Calculated properties

| formula | space group | system | functional | energy relative to the P63mc (form 1) structure [meV/atom] |
|---|---|---|---|---|
| ZnS | P6$_{3}$/mmc, #194 | - | PBEsol | 292.6 |
| β-SiC | - | - | Tersoff (force field) | 0.00 |
| HgS | P6$_{3}$mc, #186 | initial space group P63mc, form 2 | PBEsol | 0.04 |